Calculated properties

1. In2AlN3 in I-4m2, +1.5% biaxial strain in the (001) plane: r2SCAN average volume per atom 13.8 Å³/atom
2. IrSn₂ in P4₂/mnm: rSCAN DOS within ~0.2 eV of E_F 0.273 states/eV per atom
3. Cd5BeS4Se2 in Pmm2: PBEsol (remark: doubtful) mean high-frequency relative permittivity 6.646, long-wavelength refractive index n_∞ averaged over polarisation directions 2.578
4. Cs₂NaInH₆ in Fm3̄m, at p = 1.5 GPa: PBEsol+D3(BJ)-ATM lowest zone-center optical phonon frequency (negative if imaginary) 86.83 cm^-1, mean high-frequency relative permittivity 4.368, long-wavelength refractive index n_∞ averaged over polarisation directions 2.090, linear birefringence (e-ray index minus o-ray index) 0.000